{"compound": "trigonal HgZn₃S₃Te", "space_group": "P3m1", "method": "SCAN", "remark": "doubtful: it includes the strain energy of another functional's geometry", "formation energy [eV/atom]": -0.60}
{"compound": "triclinic C₁₀H₇Sb₃", "space_group": "P1̄", "method": "rVV10", "formation energy [eV/atom]": 0.29}
{"compound": "HfTi2Ga4", "space_group": "Immm", "method": "hybrid DFT (HSE06)", "formation energy [eV/atom]": -0.45}
{"compound": "CoPtRh3Al3", "space_group": "P4mm", "method": "MS-PBEl", "formation energy [eV/atom]": -0.71}
{"compound": "Ba2Pd4Zn3Ga", "space_group": "P-4m2", "method": "SCAN", "remark": "doubtful: it includes the strain energy of another functional's geometry", "formation energy [eV/atom]": -0.58}
{"compound": "monoclinic AlPSe", "space_group": "P2₁/m", "method": "r²SCAN+D3(BJ)", "formation energy [eV/atom]": -0.57}
{"compound": "MgZrPd2", "space_group": "Fm-3m", "method": "DFT-PBEsol", "formation energy [eV/atom]": -0.69}
{"compound": "HgIn4Sb4S", "space_group": "R3m", "method": "PET-OMat-S (machine-learned potential)", "formation energy [eV/atom]": -0.12}